Computed values

Task: estimate the CCSD(T)//ωB97X-D3(BJ) result for the gas-phase dissociative ionization e⁻ + Hf(NMe2)(OMe) → Hf(OMe) + NMe2⁺ (rearranged) + 2 e⁻ (remark: not checked against measurements).
Answer: thermodynamic threshold energy at 0 K 9.70 eV

Task: estimate the r²SCAN-D4//ωB97X-D3(BJ) result for the gas-phase dissociative electron attachment e⁻ + Ni(OH)(dmap) → Ni(OH)⁻ + dmap (dmap: 1-dimethylamino-2-propoxo) (remark: not checked against measurements; a ground state's spin is unsure).
Answer: thermodynamic threshold energy at 0 K 3.29 eV

Q: What does r²SCAN-D4//ωB97X-D3(BJ) give for the gas-phase dissociative ionization e⁻ + W(CO)4(NMe3) → W(CO)3(NMe3)⁺ + CO + 2 e⁻ (remark: not checked against measurements)?
A: The thermodynamic threshold energy at 0 K is 8.97 eV.

Task: estimate the CCSD(T)//ωB97X-D3(BJ) result for the gas-phase dissociative electron attachment e⁻ + ScCl3(NHMe2) → ScCl2(NHMe2) + Cl⁻ (remark: not checked against measurements).
Answer: thermodynamic threshold energy at 0 K 2.04 eV

Task: estimate the ωB97M-V//ωB97X-D3(BJ) result for the gas-phase dissociative ionization e⁻ + Co(CO)2(NO)(PMe3) → Co(CO)(NO)(PMe3) + CO⁺ + 2 e⁻ (remark: not checked against measurements; spin-contaminated).
Answer: thermodynamic threshold energy at 0 K 15.47 eV

Task: estimate the r²SCAN-D4//ωB97X-D3(BJ) result for the gas-phase ion-pair formation e⁻ + ReO2(NMe2) → ReO2⁻ + NMe2⁺ (rearranged) + e⁻ (remark: not checked against measurements).
Answer: thermodynamic threshold energy at 0 K 8.05 eV

Q: What does CCSD(T)//ωB97X-D3(BJ) give for the gas-phase ion-pair formation e⁻ + Al(NMe2)3 → Al(NMe2)2⁻ + NMe2⁺ (rearranged) + e⁻ (remark: not checked against measurements)?
A: The thermodynamic threshold energy at 0 K is 8.54 eV.

Task: estimate the CCSD(T)//ωB97X-D3(BJ) result for dissociative electron attachment to gas-phase BCl2(NC4H8) yielding Cl⁻ and BCl(NC4H8) (ligand: pyrrolidino) (remark: not checked against measurements).
Answer: thermodynamic threshold energy at 0 K 1.67 eV

Q: What does PBE0-D3(BJ)//ωB97X-D3(BJ) give for the gas-phase ion-pair formation e⁻ + MgCp(CF3) → Mg(CF3)⁺ + Cp⁻ + e⁻ (remark: not checked against measurements)?
A: The thermodynamic threshold energy at 0 K is 9.33 eV.

Q: What does ωB97M-V//ωB97X-D3(BJ) give for the gas-phase dissociative electron attachment e⁻ + AsCl2(OiPr) → AsCl(OiPr) + Cl⁻ (remark: not checked against measurements)?
A: The thermodynamic threshold energy at 0 K is -0.18 eV.

Task: estimate the B2GP-PLYP-D3(BJ)//ωB97X-D3(BJ) result for the gas-phase dissociative electron attachment e⁻ + LaCl3(PMe3) → LaCl3⁻ + PMe3 (remark: not checked against measurements).
Answer: thermodynamic threshold energy at 0 K -0.03 eV

Task: estimate the CCSD(T)//ωB97X-D3(BJ) result for the gas-phase dissociative electron attachment e⁻ + SiCl2(NMe2)2 → SiCl(NMe2)2⁻ + Cl (remark: not checked against measurements).
Answer: thermodynamic threshold energy at 0 K 3.27 eV

Task: estimate the B2GP-PLYP-D3(BJ)//ωB97X-D3(BJ) result for the gas-phase ion-pair formation e⁻ + InH(NMe2) → InH⁻ + NMe2⁺ (rearranged) + e⁻ (remark: not checked against measurements).
Answer: thermodynamic threshold energy at 0 K 6.61 eV

Task: estimate the B2GP-PLYP-D3(BJ)//ωB97X-D3(BJ) result for the reaction Cr(C6H6)(CO)3(g) + e⁻ → Cr(CO)3⁻(g) + C6H6⁺(g) + e⁻ (remark: not checked against measurements; the double hybrid and the other functionals disagree; a ground state's spin is unsure).
Answer: thermodynamic threshold energy at 0 K 12.42 eV

Task: estimate the ωB97M-V//ωB97X-D3(BJ) result for the gas-phase dissociative electron attachment e⁻ + Cr(CO)4(CNMe) → Cr(CO)4 + CNMe⁻ (as loosely held pieces) (CNMe: methyl isocyanide) (remark: not checked against measurements).
Answer: thermodynamic threshold energy at 0 K 1.96 eV

Task: estimate the B2GP-PLYP-D3(BJ)//ωB97X-D3(BJ) result for the gas-phase dissociative electron attachment e⁻ + SbMe2(OSiMe3) → SbMe(OSiMe3)⁻ + CH3 (remark: not checked against measurements).
Answer: thermodynamic threshold energy at 0 K 1.39 eV

Q: What does r²SCAN-D4//ωB97X-D3(BJ) give for dissociative electron capture by gaseous Mn(CF3)(CO)4 to form the Mn(CF3)(CO)3⁻ anion and neutral CO (remark: not checked against measurements; the double hybrid and the other functionals disagree)?
A: The thermodynamic threshold energy at 0 K is -0.77 eV.

Task: estimate the CCSD(T)//ωB97X-D3(BJ) result for the gas-phase dissociative electron attachment e⁻ + TaCl3(OEt) → TaCl2(OEt) + Cl⁻ (remark: not checked against measurements).
Answer: thermodynamic threshold energy at 0 K 0.61 eV

Task: estimate the CCSD(T)//ωB97X-D3(BJ) result for the gas-phase dissociative electron attachment e⁻ + SnMe3Et → SnMe2Et⁻ + CH3 (remark: not checked against measurements).
Answer: thermodynamic threshold energy at 0 K 1.35 eV

Task: estimate the CCSD(T)//ωB97X-D3(BJ) result for the gas-phase dissociative electron attachment e⁻ + SiPhCl2 → SiCl2 + Ph⁻ (remark: not checked against measurements).
Answer: thermodynamic threshold energy at 0 K 1.36 eV

Q: What does CCSD(T)//ωB97X-D3(BJ) give for the gas-phase dissociative ionization e⁻ + GeMe3(iPr) → GeMe2(iPr) + CH3⁺ + 2 e⁻ (remark: not checked against measurements)?
A: The thermodynamic threshold energy at 0 K is 13.28 eV.

Task: estimate the B2GP-PLYP-D3(BJ)//ωB97X-D3(BJ) result for the gas-phase dissociative ionization e⁻ + TeCl(NiPr2) → TeCl⁺ + NiPr2 + 2 e⁻ (remark: not checked against measurements).
Answer: thermodynamic threshold energy at 0 K 10.87 eV

Q: What does B2GP-PLYP-D3(BJ)//ωB97X-D3(BJ) give for the gas-phase dissociative electron attachment e⁻ + Cu(dmae)2 → Cu(dmae) + dmae⁻ (dmae: 2-dimethylaminoethoxo) (remark: not checked against measurements)?
A: The thermodynamic threshold energy at 0 K is 1.45 eV.

Q: What does PBE0-D3(BJ)//ωB97X-D3(BJ) give for the ion-pair channel of gas-phase TiCl4(py) under electron impact, e⁻ + TiCl4(py) → TiCl4⁻ + C5H5N•⁺ + e⁻ (py: pyridine) (remark: not checked against measurements)?
A: The thermodynamic threshold energy at 0 K is 6.78 eV.

Task: estimate the PBE0-D3(BJ)//ωB97X-D3(BJ) result for the gas-phase ion-pair formation e⁻ + Ta(NtBu)(NMe2)2 → Ta(NtBu)(NMe2)⁻ + NMe2⁺ (rearranged) + e⁻ (remark: not checked against measurements).
Answer: thermodynamic threshold energy at 0 K 9.25 eV

Q: What does CCSD(T)//ωB97X-D3(BJ) give for the gas-phase ion-pair formation e⁻ + PMe2(OiPr) → PMe(OiPr)⁺ + CH3⁻ + e⁻ (remark: not checked against measurements)?
A: The thermodynamic threshold energy at 0 K is 9.87 eV.

Task: estimate the CCSD(T)//ωB97X-D3(BJ) result for the gas-phase dissociative ionization e⁻ + HfCp(OMe) → HfCp + OCH3⁺ (rearranged) + 2 e⁻ (remark: not checked against measurements; spin-contaminated).
Answer: thermodynamic threshold energy at 0 K 12.39 eV

Task: estimate the ωB97M-V//ωB97X-D3(BJ) result for the electron-impact appearance of Cl⁺ from gaseous WCl5(thf), with neutral WCl4(thf) and 2 e⁻ as co-products (thf: tetrahydrofuran) (remark: not checked against measurements).
Answer: thermodynamic threshold energy at 0 K 15.63 eV

Task: estimate the PBE0-D3(BJ)//ωB97X-D3(BJ) result for the gas-phase dissociative ionization e⁻ + VEt3(OH) → VEt3 + OH⁺ + 2 e⁻ (remark: not checked against measurements).
Answer: thermodynamic threshold energy at 0 K 17.19 eV

Q: What does CCSD(T)//ωB97X-D3(BJ) give for the gas-phase dissociative ionization e⁻ + CH2NMe2 → NMe2⁺ (rearranged) + CH2 + 2 e⁻ (parent molecule: dimethylaminomethyl radical) (remark: not checked against measurements)?
A: The thermodynamic threshold energy at 0 K is 9.81 eV.

Task: estimate the CCSD(T)//ωB97X-D3(BJ) result for the gas-phase dissociative ionization e⁻ + La(NH2)(NMe2)2 → La(NH2)(NMe2) + NMe2⁺ (rearranged) + 2 e⁻ (remark: not checked against measurements).
Answer: thermodynamic threshold energy at 0 K 9.22 eV

Task: estimate the CCSD(T)//ωB97X-D3(BJ) result for the gas-phase dissociative electron attachment e⁻ + InCl3(NHMe2) → InCl2(NHMe2)⁻ + Cl (remark: not checked against measurements).
Answer: thermodynamic threshold energy at 0 K 1.41 eV